DFT results

| compound | system | functional | remark | core-level W 4f7/2 binding-energy shift (relative to W bonded to 6 F in gaseous WF6) [eV] |
|---|---|---|---|---|
| β-Si3N4(0001) with 6.0 NH2 and 6.0 NH per nm² | W atom (in Cl4W; bonded to 4 Cl, and to N of the surface) of the adsorbed product of the step N-H* + WCl5 → N-WCl4* + HCl, coverage 0.67 per nm² | PBEsol ΔSCF on r²SCAN+rVV10 geometries | not checked against measurements; the product may have lower forms; about the mean of a spin-split line; less sure for a transition metal in a compound | -8.16 |